Computed values

formula; space group; theory; ρ_calc [g/cc]; energy relative to competing phases [meV per atom]; cohesive energy (E_coh) [eV per atom]
ReGa31Sb24As8; Cm; r²SCAN+rVV10; 5.68; 60; 3.22